Computed values

r²SCAN + SOC run on rhombohedral Y2Co15Al2 (space group R-3m, no. 166) finished: anisotropy constant K = 0.57 MJ/m³, magnetic anisotropy energy (MAE) = 0.058 meV per magnetic atom, anisotropy field = 1.3 T, magnetic hardness parameter κ = 0.76, upper bound on (BH)_max = 248 kJ/m³, spin-only magnetisation = 1.12 T
HSE run on triclinic C20H18O8 (space group P-1, no. 2) finished: calculated band gap E_g = 1.30 eV
r²SCAN run on tetragonal NdCr2Si2 (space group I4/mmm, no. 139) finished: mean Bader atomic volume of neodymium = 19.4 Å3, mean Bader atomic volume of chromium = 13.9 Å3, mean Bader atomic volume of silicon = 21.3 Å3
r²SCAN run on tetragonal Nb5Ni4P4 (space group I4/m, no. 87) finished: CIE 1976 lightness = 77, colour parameter a* = 0.00, CIELAB yellow-blue coordinate b* = 2, C*_ab = 2